{"compound": "β-Si3N4(0001) with 6.0 NH2 and 6.0 NH per nm²", "system": "band of the C-H stretch of CH bonded to two C (5 modes per cell) at the reacting site after the step N-H* + SiPh(OMe)3 → N-SiPh(OMe)2* + MeOH, 1.5 nm² cell", "method": "GGA-PBEsol", "remark": "such values missed their lab check in r2SCAN+rVV10; the product may have lower forms", "harmonic wavenumber (intensity-weighted mean) [cm-1]": 3090}
{"compound": "the reaction Al(acac)(CH3)* → Al(acac)* + CH3* on Al/Cu-terminated θ-CuAl2(101)", "system": "acac: acetylacetonate", "method": "optB88-vdW//rev-vdW-DF2", "remark": "the same calculation in rev-vdW-DF2 missed its lab check", "activation barrier from the adsorbed reactant [eV]": 1.01}